When a Si atom (bonded to 3 Si at 2.36 to 2.51 Å; 2.1 Å from the defect's centre; 4.4 Å into the Si from the interface) at a Si vacancy (charge 0; 4.8 Å into the Si from the interface) in a stack of SiO$_{2}$-covered Si(110) is calculated with HSE06 ΔSCF (remark: atoms' shifts narrowly missed their lab check; one small model of the interface; the frozen core made Si's shifts 12% too large in test molecules), the core-level Si 2p binding-energy shift (relative to the same atom without the defect) is 0.24 eV.